Simulation summary

ferroelectric Pca2_1 Hf0.5Zr0.5O2(001) film sandwiched between W(110) electrodes under short-circuit conditions, 8 cation planes thick, ordered alloy, bcc W strained to fit the film, abrupt single-domain model, polarization counted from cubic fluorite, with Ta in place of all the outermost cations and 1/2 O added for each outermost cation at its top interface, polarized away from the top interface by r2SCAN+rVV10 (remark: not checked against measurements) => out-of-plane electric field E_z inside the film (negative if antiparallel to P) 0.1 MV/cm
polar tetragonal (P4mm) KNbO3(001) slab between the (001) faces of two short-circuited aluminum electrodes, 16 cation planes thick, ending in NbO2 below and KO above, fcc Al strained to fit the film, abrupt single-domain model, polarized toward the top interface by LDA on r2SCAN+rVV10 geometries (remark: not checked against measurements; an electrode reconstructed; sensitive to the k-mesh; carriers spilled into the film in r2SCAN+rVV10, so barriers and fields reflect a pinned band edge, not the interface) => out-of-plane electric field E_z inside the film (negative if antiparallel to P) 0.3 MV/cm
(0001)-oriented wurtzite-type AlN between B-terminated ZrB2(0001) electrodes at zero bias, 8 cation planes thick, AlB2-type ZrB2 strained to fit the film, abrupt single-domain model by r2SCAN+rVV10 (remark: not checked against measurements) => out-of-plane electric field E_z inside the film (negative if antiparallel to P) 8.0 MV/cm
ferroelectric Pca2_1 ZrO2(001) film sandwiched between V(110) electrodes under short-circuit conditions, 8 cation planes thick, bcc V strained to fit the film, abrupt single-domain model, polarization counted from cubic fluorite by PBEsol on r2SCAN+rVV10 geometries (remark: not checked against measurements; a band edge is near the Fermi level in r2SCAN+rVV10, so carriers may spill into the film) => out-of-plane electric field E_z inside the film (negative if antiparallel to P) -2.8 MV/cm
a shorted capacitor of tetragonal (P4mm) PbTiO3 (001) between Pt(001) electrodes, 17 cation planes thick, ending in TiO2, at -1% biaxial strain, fcc Pt strained to fit the film, abrupt single-domain model by PBEsol on r2SCAN+rVV10 geometries (remark: not checked against measurements) => out-of-plane electric field E_z inside the film (negative if antiparallel to P) -0.1 MV/cm
polar tetragonal (P4mm) BaTiO3(001) slab between the (001) faces of two short-circuited platinum electrodes, 13 cation planes thick, ending in TiO2, fcc Pt strained to fit the film, abrupt single-domain model by r2SCAN+rVV10 (remark: not checked against measurements; carriers spilled into the film in r2SCAN+rVV10, so barriers and fields reflect a pinned band edge, not the interface) => out-of-plane electric field E_z inside the film (negative if antiparallel to P) -2.2 MV/cm
ferroelectric Pca2_1 ZrO2(001) film sandwiched between N-terminated WN(0001) electrodes under short-circuit conditions, 8 cation planes thick, NiAs-type WN strained to fit the film, abrupt single-domain model, polarization counted from cubic fluorite by LDA on r2SCAN+rVV10 geometries (remark: not checked against measurements; the electrode is strained by up to 6.8%; an electrode reconstructed) => out-of-plane electric field E_z inside the film (negative if antiparallel to P) 8.7 MV/cm
polar tetragonal (P4mm) BaTiO3(001) slab between the (001) faces of two short-circuited chromium electrodes, 17 cation planes thick, ending in BaO, bcc Cr strained to fit the film, abrupt single-domain model, polarity named as it started by r2SCAN+rVV10 (remark: not checked against measurements; the film lost most of its polarization as it relaxed; carriers spilled into the film in r2SCAN+rVV10, so barriers and fields reflect a pinned band edge, not the interface; rough, as the potential in the film isn't linear) => out-of-plane electric field E_z inside the film (negative if antiparallel to P) 0.0 MV/cm
HfO2(001) thin-film capacitor (monoclinic P21/c phase, Mo(110) electrodes, short-circuited), 8 cation planes thick, clamped to the polar phase's lattice, twofold axis a along the polar phase's long axis, bcc Mo strained to fit the film, abrupt single-domain model by r2SCAN+rVV10 (remark: not checked against measurements) => electric field across the film thickness (magnitude) 0.0 MV/cm
ferroelectric Pca2_1 HfO2(001) film sandwiched between W(110) electrodes under short-circuit conditions, 6 cation planes thick, bcc W strained to fit the film, abrupt single-domain model, polarization counted from cubic fluorite by r2SCAN+rVV10 (remark: not checked against measurements; the film is so thin that its interfaces distort its middle) => out-of-plane electric field E_z inside the film (negative if antiparallel to P) 2.1 MV/cm
a shorted capacitor of tetragonal (P4mm) BaTiO3 (001) between SrO-ended SrRuO3(001) electrodes, 17 cation planes thick, ending in TiO2, cubic perovskite SrRuO3 strained to fit the film, abrupt single-domain model, with Hf in place of all the outermost cations at its top interface, polarized toward the top interface by r2SCAN+rVV10 (remark: not checked against measurements) => out-of-plane electric field E_z inside the film (negative if antiparallel to P) -2.2 MV/cm
a shorted capacitor of wurtzite Al0.67Sc0.33N (0001) between Pt(111) electrodes, 6 cation planes thick, ordered alloy with zigzag chains of the rarer cation, fcc Pt strained to fit the film, abrupt single-domain model by r2SCAN+rVV10 (remark: not checked against measurements; the film is so thin that its interfaces distort its middle) => out-of-plane electric field E_z inside the film (negative if antiparallel to P) 1.7 MV/cm
short-circuited Ru(0001)/wurtzite Al0.67Sc0.33N(0001)/Ru(0001) capacitor, 8 cation planes thick, ordered alloy with zigzag chains of the rarer cation, hcp Ru strained to fit the film, abrupt single-domain model by r2SCAN+rVV10 (remark: not checked against measurements) => out-of-plane electric field E_z inside the film (negative if antiparallel to P) 1.7 MV/cm
(001)-oriented SrIrO3/P4mm-PbTiO3/SrIrO3 heterostructure with SrO-terminated electrodes under short-circuit boundary conditions, 17 cation planes thick, ending in TiO2, cubic perovskite SrIrO3 strained to fit the film, abrupt single-domain model by r2SCAN+rVV10 (remark: not checked against measurements; carriers spilled into the film in r2SCAN+rVV10, so barriers and fields reflect a pinned band edge, not the interface) => out-of-plane electric field E_z inside the film (negative if antiparallel to P) -4.7 MV/cm
(001) slab of HfO2 in the polar orthorhombic Pca2_1 phase between the NiO2 faces of shorted LaNiO3(001) electrodes, 8 cation planes thick, cubic perovskite LaNiO3 strained to fit the film, abrupt single-domain model, polarization counted from cubic fluorite by r2SCAN+rVV10 (remark: not checked against measurements; the electrode is strained by up to 6.6%; an electrode reconstructed; a band edge is near the Fermi level in r2SCAN+rVV10, so carriers may spill into the film) => out-of-plane electric field E_z inside the film (negative if antiparallel to P) -2.1 MV/cm
(0001)-oriented wurtzite-type AlN between W-terminated WN(0001) electrodes at zero bias, 8 cation planes thick, NiAs-type WN strained to fit the film, abrupt single-domain model by r2SCAN+rVV10 (remark: not checked against measurements) => out-of-plane electric field E_z inside the film (negative if antiparallel to P) 4.2 MV/cm